RuCl2(CO)2* dissociation into RuCl2(CO)* and CO* on N-precovered Ru(0001) (5.9 N/nm²) (slab cell with a surface area of 1.02 nm²) was studied in harmonic transition-state theory on rev-vdW-DF2 (remark: this method missed its lab check on clean surfaces' barriers; the layer rearranges into a higher form than its reference, and a lower one may exist; the barrier may be too high, as the path starts above the reactants' lowest state; the saddle has no imaginary mode on a rigid slab), where its log₁₀(k_−1/s⁻¹), reverse step, per site with θ = 1 for each reacting adsorbate, T = 300 °C equals 1.2.

the reaction SiICH3* → SiCH3* + I* on Si-terminated hexagonal MoSi2(10-11) was studied in harmonic transition-state theory on RPBE//rev-vdW-DF2 (remark: the surface itself rearranges), where its log₁₀(k_−1/s⁻¹), reverse step, per site with θ = 1 for each reacting adsorbate, T = 300 °C equals 5.7.

the reaction MoF6* → MoF5* + F* on Mo(110) precovered with 23.2 B per nm² (1.12 nm² cell) was studied in harmonic transition-state theory on optB88-vdW//rev-vdW-DF2 (remark: the same calculation in rev-vdW-DF2 missed its lab check on clean surfaces' barriers; a ligand has nearly left the adsorbed molecule; only an estimate, as no saddle converged; may be too fast, as any rise to the separated fragments isn't counted), where its log₁₀(k_−1/s⁻¹), reverse step, per site with θ = 1 for each reacting adsorbate, T = 300 °C equals -0.2.

N2H4* + Cl* → NH2NH* + HCl* on Rh(111) (4.0 Cl/nm² precoverage) (slab cell with a surface area of 1.01 nm²) was studied in harmonic transition-state theory on RPBE//rev-vdW-DF2 (remark: an adsorbed state may be short-lived), where its log₁₀(k_−1/s⁻¹), reverse step, per site with θ = 1 for each reacting adsorbate, T = 300 °C equals 11.3.

Ti(CH3)Cl3* + SiI3* → Ti(CH3)Cl2* + SiClI3* on C54-TiSi2(111) (Si termination) was studied in harmonic transition-state theory on r2SCAN+rVV10//rev-vdW-DF2 (remark: the same calculation in rev-vdW-DF2 missed its lab check on barriers; a pose that displaces a surface atom is lower; close to its periodic image, so may depend on the cell's size; further bonds break past the saddle), where its log₁₀(k_−1/s⁻¹), reverse step, per site with θ = 1 for each reacting adsorbate, T = 300 °C equals 13.0.